Computed values

- baddeleyite-type HfO2, (N_O + H_i) complex, in its lowest form at each charge: HSE06 (remark: the pair may not be bound; its two charges lie on unlike sites or axes; not checked against measurements) transition level above valence band (0/-2) 4.58 eV, pressure coefficient of the transition level's height above the valence band (0/-2) 13 meV/GPa, pressure coefficient of the transition level's depth below the conduction band (0/-2) -13 meV/GPa
- Pca2_1 Hf0.5Zr0.5O2:(La,Y) with 3.12% La and 3.12% Y on the cation sublattice and 1.56% charge-compensating V_O on the O sublattice, stress-free, one quasi-random Hf15Zr15LaYO63 cell: r2SCAN+rVV10 mean Bader charge of La 2.12 e, mean Bader charge of Hf 2.73 e, mean Bader charge of Zr 2.68 e, mean Bader charge of Y 2.25 e, mean Bader charge of O -1.36 e
- Cu(111) (clean surface), reaction Ru(EtCp)2 → C14H17Ru* + H* (by C-H scission; Ru(EtCp)2 = bis(ethylcyclopentadienyl)ruthenium) at a full inhibitor layer of 1,3-dimethylimidazol-2-ylidene (bound by IMe → C5H7N2* + ½ H2; 3.4 per nm²), 1.48 nm² cell, gas at 10 Pa: transition-state theory on optB88-vdW//r2SCAN+rVV10 (remark: not checked against measurements; an unconfirmed saddle; the inhibitors move aside, over an unknown barrier; with estimated vibrations) Arrhenius activation energy of the reaction from the adsorbed state (250 °C) 2.49 eV, log10 of the rate constant of the reaction from the adsorbed state in s⁻¹ (250 °C) -10.1, log10 of the reverse rate constant in s⁻¹ (250 °C) 9.5, log10 of the reaction probability per collision (250 °C) -21.1
- gaseous GaHBr⁻, singlet, anion of: bromohydridogallium: ωB97X-D3(BJ) zero-point energy 0.134 eV
- YAG (Al5Y3O12) in Ia-3d, N_O: DD-RSH-CAM distance from the N atom to its nearest neighbour, Al (charge 0) 1.85 Å, displacement of the N atom from the lattice site (charge 0) 0.09 Å, distance from the N atom to its nearest neighbour, Al (charge -1) 1.79 Å, displacement of the N atom from the lattice site (charge -1) 0.07 Å
- GaSb in F-43m, glide on (111) with slip vector 1/2[1-10], in the shuffle set: PBEsol on r2SCAN geometries (remark: not checked against measurements) unstable stacking fault energy (also relaxed sideways) 782 mJ/m²
- gas-phase reaction Fe(dmp)2 → Fe(dmp) + dmp, dmp: 3-dimethylaminopropyl: ωB97M(2)//PBE0-D3(BJ) (remark: not checked against measurements; a ground state's spin is unsure) bond dissociation enthalpy at 298 K 327.9 kJ/mol
- SOCl2 on hydroxylated monoclinic ZrO2(-111) with 4.5 bridging OH per nm², coverage 0.75 per nm², reacted: split into SO (on O and Zr), HCl (with H from the surface, on Zr) and Cl (on Zr), 2 S-Cl bonds opened: RPBE-D3//r2SCAN+rVV10 (remark: not checked against measurements; other products may be lower) reactive adsorption energy from the gas (negative if exothermic) -2.06 eV
- amorphous InGaZnO4 surface at a coverage of 6.9 OH per nm², C atom (in C3H9Si; bonded to 3 H and Si; one of 3 alike) of the adsorbed product of the step O-H* + SiMe3(NMe2) → O-SiMe3* + HNMe2, coverage 0.86 per nm²: PBEsol ΔSCF on r2SCAN+rVV10 geometries (remark: not checked against measurements; one small patch, and a learned potential made the glass; the surface is metastable, as it has a lower form; the product may have lower forms) core-level C 1s binding-energy shift (relative to C bonded to 3 H and Si in gaseous SiMe3(NMe2)) -0.98 eV
- water interstitial (H2O or 2 OH) in amorphous In-Ga-Zn oxide of atomic ratio In:Ga:Zn = 3:2:1, at a site beside a void where it rests at charge 0 as two hydroxyls, with O bonded to Zn at 2.08 Å, In at 2.13 Å, In at 2.25 Å, and O bonded to In at 2.13 Å, In at 2.46 Å: HSE06 (relaxed in HSE06) (remark: a learned potential made the glass; not checked against measurements, and a related check on crystals missed; one site in one model) energy as two hydroxyls less that as the whole molecule 0.01 eV
- V_O with 2 added H near the a-HfO2/a-InGa3Zn2O8 interface, 6.3 Å into the amorphous InGa3Zn2O8 from interface 1: HSE06 (remark: one site in one model; the passivant doesn't stay bonded at the defect; a nearby site is lower; a lower state of another sort isn't counted; not checked against measurements) binding energy (positive if bound) relative to 2 free H atoms (Fermi level at the CBM of amorphous InGa3Zn2O8) 4.89 eV
- Si(001)-(2×1):Cl with a single Ge atom directly beneath the reaction site, reaction SiH4(g) + Cl* → H* + SiH3Cl(g) (exchange with a surface group; the two bonds swap partners) at a surface Si atom, 2.36 nm² cell: ωB97M-V//r2SCAN+rVV10 with a CCSD(T) cluster correction (remark: not checked against measurements; includes a rearrangement after desorption) desorption energy of the gaseous product 0.05 eV